Calculated properties

## non-crystalline Ga-Zn oxide of metal composition Ga:Zn = 5:1, Ga atom (bonded to 5 O; 3.68 Å from the defect) at interstitial H (charge -1; as H on metal; nearest metals Ga at 1.6 Å, Ga at 2.1 Å, Ga at 2.5 Å, Ga at 3.0 Å and Ga at 3.7 Å)
LAK on r2SCAN geometries results
remark: such values missed their lab check; a learned potential made the glass; usually not the lowest form at this charge; includes a lasting rearrangement of the glass
quadrupole coupling C_Q of ⁷¹Ga: 7.1 MHz

## amorphous In-Ga oxide (In:Ga = 1:5), Ga atom (bonded to 4 O at 1.82 to 1.90 Å) (the lower in coupling of 2 such), defect-free, quenched sample 7
HSE06 on r2SCAN geometries results
remark: such values missed their lab check; a learned potential made the glass
quadrupole coupling C_Q of ⁷¹Ga: 22.4 MHz

## non-crystalline Ga2O3, Ga atom (bonded to 5 O at 1.89 to 1.99 Å), no defects, quench #7
r2SCAN results
remark: such values missed their lab check; a learned potential made the glass
quadrupole coupling C_Q of ⁷¹Ga: 19.9 MHz
field-gradient asymmetry η: 0.30